Simulation summary

Crystal & System & Functional & Mean O–In distance over 4 neighbors of the defect O atom in a 80-site cell with one k-point [Å] \\
\hline
bixbyite In$_{2}$O$_{3}$ & O self-interstitial (O$_{\mathrm{i}}$), q = -2, point group C3 & HSE06 at r2SCAN's lattice & 2.149 \\